Computed values

The W_Mo-H_i pair in Mo [Im-3m, cubic] (1.84 Å pair in a 108-site cell, 2 host atoms common to both first shells, H–Mo coordination number 3) was studied in r2SCAN, where its excess relaxation volume of the pair over the two separated defects combined equals 0.0 Å³, its maximum host-atom displacement equals 0.08 Å, its QTAIM atomic charge q(W) equals -0.06 e, its closest W-Mo contact equals 2.69 Å, its displacement of W from the ideal lattice site equals 0.07 Å and its QTAIM atomic charge q(H) equals -0.53 e.